DFT results

Crystal, Space group, Case, Theory, Result, observed
orthorhombic ordered Mg0.25Cd0.75ZrBi, Amm2, -, r2SCAN meta-GGA, density 8.588 g/cm³; mean distance to the nearest neighbour 3.057 Å; lattice constant a 6.376 Å; lattice constant b 6.377 Å; lattice constant c 14.86 Å; mean distance from the Zr site to its 12 nearest neighbours 3.163 Å, -
orthorhombic nickel sesquioxide, Cmcm, -, r2SCAN meta-GGA, density 6.282 g/cm³; mean distance to the nearest neighbour 1.885 Å; lattice constant a 2.807 Å; lattice constant b 9.158 Å; lattice constant c 6.803 Å; mean distance from the Ni site to its first shell of neighbours 2.066 Å, Ni2O3 (phase not stated): density = 4.84 g/cm³
orthorhombic SnHg4SeTe4, Imm2, -, r2SCAN meta-GGA, density 6.949 g/cm³; mean distance to the nearest neighbour 2.809 Å; lattice constant a 4.678 Å; lattice constant b 23.23 Å; lattice constant c 6.641 Å; mean distance from the Sn site to its 4 nearest neighbours 2.990 Å, -
tetragonal intermetallic Ni6CuCo, P4/mmm, -, DFT (PBEsol), density 9.398 g/cm³; mean distance to the nearest neighbour 2.438 Å; lattice constant a 4.918 Å; lattice constant c 3.467 Å; mean distance from the Cu site to its 12 nearest neighbours 2.468 Å, -
orthorhombic intermetallic TiNbRh6Ga4, Cmmm, -, r2SCAN meta-GGA, density 10.19 g/cm³; mean distance to the nearest neighbour 2.608 Å; lattice constant a 5.826 Å; lattice constant b 19.93 Å; lattice constant c 2.911 Å; mean distance from the Ga site to its 14 nearest neighbours 2.780 Å, -
monoclinic silver copper sulfide (Ag2CuS2), P21/c, -, DFT (PBEsol), density 6.595 g/cm³; mean distance to the nearest neighbour 2.360 Å; lattice constant a 3.451 Å; lattice constant b 8.217 Å; lattice constant c 6.355 Å; β of the conventional cell 106.3 °, -
rhombohedral hafnium aluminum carbide (HfAl4C5), R-3m, -, r2SCAN meta-GGA, density 5.625 g/cm³; mean distance to the nearest neighbour 2.158 Å; lattice constant a 3.124 Å; lattice constant c 36.32 Å; mean distance from the Al site to its 6 nearest neighbours 2.154 Å, -
monoclinic ordered Hf0.25Ti0.25Zr0.5O2, C2, -, r²SCAN+D3(BJ), density 5.593 g/cm³; mean distance to the nearest neighbour 2.031 Å; lattice constant a 9.085 Å; lattice constant b 6.368 Å; lattice constant c 5.510 Å; β of the conventional cell 90.39 °, -
TaSnS4, P-6m2, -, r²SCAN+D3(BJ), density 5.652 g/cm³; mean distance to the nearest neighbour 2.530 Å; lattice constant a 3.442 Å; lattice constant c 12.26 Å; mean distance from the Sn site to its 6 nearest neighbours 2.561 Å, -
orthorhombic intermetallic PtRuNi2Al4, Amm2, -, r2SCAN meta-GGA, density 8.456 g/cm³; mean distance to the nearest neighbour 2.530 Å; lattice constant a 3.023 Å; lattice constant b 5.763 Å; lattice constant c 11.76 Å; mean distance from the Ru site to its 8 nearest neighbours 2.544 Å, -
triclinic ordered Mo0.5W0.5Cr5, P-1, -, r2SCAN meta-GGA, density 9.110 g/cm³; mean distance to the nearest neighbour 2.469 Å; lattice constant a 4.792 Å; lattice constant b 5.799 Å; lattice constant c 6.317 Å; mean distance from the Mo site to its 14 nearest neighbours 2.695 Å, -
SrCuO6I, P-31m, -, r2SCAN meta-GGA, density 4.840 g/cm³; mean distance to the nearest neighbour 2.039 Å; lattice constant a 5.334 Å; lattice constant c 10.41 Å, -
K2CaTiSe4, P2/m, -, HSE06 hybrid DFT, density 3.724 g/cm³; mean distance to the nearest neighbour 2.807 Å; lattice constant a 7.119 Å; lattice constant b 3.997 Å; lattice constant c 7.880 Å; β of the conventional cell 106.5 °, -
In3Al2As5, R3m, -, r2SCAN meta-GGA, density 4.912 g/cm³; mean distance to the nearest neighbour 2.526 Å; lattice constant a 4.194 Å; lattice constant c 51.46 Å; mean distance from the As site to its 4 nearest neighbours 2.572 Å, -
Rh2AlInO8, P-1, -, r2SCAN meta-GGA, density 6.175 g/cm³; mean distance to the nearest neighbour 1.913 Å; lattice constant a 4.585 Å; lattice constant b 5.441 Å; lattice constant c 5.500 Å; mean distance from the Rh site to its 6 nearest neighbours 1.950 Å, -
tetragonal barium indium bismuth oxide (Ba2InBiO6), P4/mmm, P4/mmm atomic arrangement with 67% mixed pairs, r2SCAN meta-GGA, density 7.532 g/cm³; mean distance to the nearest neighbour 2.274 Å, -
tetragonal intermetallic Ni4CoAl5, P4/mmm, -, DFT (PBEsol), density 6.115 g/cm³; mean distance to the nearest neighbour 2.470 Å; lattice constant a 2.839 Å; lattice constant c 14.44 Å; mean distance from the Ni site to its first shell of neighbours 2.580 Å, -
trigonal cadmium bismuth oxide (CdBi2O6), P-31m, -, r2SCAN meta-GGA, density 8.134 g/cm³; mean distance to the nearest neighbour 2.145 Å; lattice constant a 5.556 Å; lattice constant c 4.782 Å; mean distance from the Cd site to its 6 nearest neighbours 2.346 Å, -
monoclinic AsSbSTe2, Cm, -, DFT (PBEsol), density 6.057 g/cm³; mean distance to the nearest neighbour 2.669 Å; lattice constant a 17.98 Å; lattice constant b 4.037 Å; lattice constant c 7.383 Å; β of the conventional cell 98.04 °, -
Ni2AgCuIn2, P-6m2, -, r2SCAN meta-GGA, density 9.351 g/cm³; mean distance to the nearest neighbour 2.566 Å; lattice constant a 4.427 Å; lattice constant c 5.425 Å; mean distance from the Ag site to its 11 nearest neighbours 2.785 Å, -
monoclinic nickel tin phosphide (NiSn2P3), Cm, -, r2SCAN meta-GGA, density 4.955 g/cm³; mean distance to the nearest neighbour 2.339 Å; lattice constant a 6.779 Å; lattice constant b 11.73 Å; lattice constant c 6.936 Å; β of the conventional cell 109.0 °, -
Co2Rh3Al4, Pmmm, -, DFT (PBEsol), density 6.207 g/cm³; mean distance to the nearest neighbour 2.467 Å; lattice constant a 4.144 Å; lattice constant b 4.181 Å; lattice constant c 8.253 Å; mean distance from the Rh site to its 10 nearest neighbours 2.547 Å, -
orthorhombic intermetallic Cr2Zn2CoNi, Amm2, -, r2SCAN meta-GGA, density 8.434 g/cm³; mean distance to the nearest neighbour 2.370 Å; lattice constant a 3.730 Å; lattice constant b 3.806 Å; lattice constant c 9.773 Å; mean distance from the Zn site to its 12 nearest neighbours 2.598 Å, -
tetragonal calcium mercury germanide (CaHgGe), P4/nmm, -, r2SCAN meta-GGA, density 7.175 g/cm³; mean distance to the nearest neighbour 2.948 Å; lattice constant a 4.487 Å; lattice constant c 7.203 Å; shortest distance from Hg to another atom 2.888 Å, -